{"formula": "Sb2SSeTe", "sg": "Pm, #6", "xc": "PBE+D3(BJ)", "G_Hill [GPa]": 22.08, "Young's modulus (Voigt–Reuss–Hill average) [GPa]": 54.52, "isotropic Poisson ratio (VRH)": 0.234}
{"formula": "MgZn2S2Se", "sg": "P3m1, #156", "case": "iodine atom occupying a selenium lattice site (I_Se), under +1.5% of biaxial strain in the (0001) plane (on the ordered crystal's own axes), 1 in 4", "xc": "PW91", "remark": "doubtful: it includes the strain energy of another functional's geometry", "substitution energy [eV]": 1.8}
{"formula": "Li2LuIn", "sg": "Fm-3m", "case": "(110) surface, 9.6 Å film", "xc": "DFT-PBEsol", "DOS within ~0.2 eV of E_F [states/eV per atom]": 0.649}
{"formula": "La2NiS4", "sg": "I4/mmm", "case": "(100) surface, 11.7 Å film", "xc": "PW91", "calculated band-gap energy [eV]": 0.0}
{"formula": "AlGaAs2", "sg": "Cm", "xc": "DFT-PBEsol", "mass density [g cm⁻³]": 4.452, "mean nearest-neighbor separation [Å]": 2.458, "lattice parameter along the a axis [Å]": 6.947, "b-axis lattice constant [Å]": 12.03, "cell length c [Å]": 6.602, "lattice parameter β (conventional cell) [°]": 90.00}
{"formula": "fcc Ag", "case": "(001)-oriented surface, 8.1 Å film", "xc": "DFT-PBE", "workfunction [eV]": 4.0, "experiment": "work function = 4.64 eV (fcc, single crystal, (001) face)"}
{"formula": "Sn6C5Ge", "sg": "P3m1", "xc": "RPBE", "DOS within ~0.4 eV of E_F [states/eV per atom]": 0.190}
{"formula": "rock-salt NaI", "case": "neutral interstitial hydrogen (H_i), 32-atom cell, Na-rich", "xc": "SevenNet-l3i5 (machine-learned potential)", "E_form [eV]": 1.9}
{"formula": "Y4P2S3", "sg": "P-43m, #215", "xc": "DFT (r2SCAN)", "remark": "doubtful: it includes the strain energy of another functional's geometry", "formation energy from the elements [eV/atom]": -1.6}
{"formula": "antifluorite Mg2Sn", "sg": "Fm-3m, #225", "case": "(111)-oriented surface, 7.8 Å film", "xc": "DFT-PBEsol", "E_vac − E_CBM [eV]": 3.1}
{"formula": "BVS4", "sg": "I-4", "case": "(100) surface, 10.1 Å film", "xc": "DFT (r2SCAN)", "remark": "doubtful: it includes the strain energy of another functional's geometry", "surface energy [J/m²]": 0.3}
{"formula": "InBPAs", "sg": "P3m1, #156", "xc": "PET-MAD-S 1.6 (machine-learned potential)", "G_Hill [GPa]": 47.94, "Young's modulus (Voigt–Reuss–Hill average) [GPa]": 120.7, "elastic constant C11 [GPa]": 137.4, "elastic constant C12 [GPa]": 47.49, "elastic constant C13 [GPa]": 41.58, "elastic constant C33 [GPa]": 231.4}
{"formula": "FePd", "sg": "P63/mmc, #194", "xc": "DFT-PBEsol", "isotropic aggregate V_P [km/s]": 5.413, "transverse sound velocity v_t of the polycrystalline aggregate [km/s]": 2.811, "θ_D^el [K]": 395.1}
{"formula": "Au2Cu", "sg": "P-3m1, #164", "xc": "WC", "DOS within ~0.2 eV of E_F [states/eV per atom]": 0.297, "mean Fermi velocity ⟨v_F⟩ [10⁵ m/s]": 11.14}
{"formula": "β-Si3N4", "sg": "P63/m, #176", "case": "neutral nitrogen-site vacancy (V_N) (site 1 of 2), 28-atom cell, Si-rich", "xc": "RPBE", "remark": "doubtful: it includes the strain energy of another functional's geometry", "E_form [eV]": 3.6}
{"formula": "Al2Cu", "case": "slab cut parallel to the (110) plane, about 12 Å thick", "xc": "DFT-PBEsol", "DOS within ~0.2 eV of E_F [states/eV per atom]": 0.343}